Calculated properties

When SiF3 adsorbed on Si-terminated IrSi(011) (axes b < a < c) precovered with 10.2 F per nm² (1.57 nm² cell) is calculated with rev-vdW-DF2 (remark: the surface itself rearranges; the layer rearranges into a lower form than its reference; an adsorbed state may be short-lived; the layer has a lower arrangement that the search missed; the search may have missed a lower arrangement of the layer; may include a further rebuilding of the surface), the smallest bond length between Si of the adsorbate and Ir of the surface is 2.39 Å and the longest fluorine-silicon bond length in the adsorbate is 1.61 Å.